Computed values

## wurtzite AlN, point defect La_Al, charge state 0, defect concentration 1×10²⁰ cm⁻³, orientational average
r2SCAN + T-matrix and Boltzmann transport results
remark: this method missed its lab check
lattice thermal conductivity at 300 K (with only the defect's mass change): 133 W/(m K)
lattice thermal conductivity at 300 K (with only the defect's force-constant change): 142 W/(m K)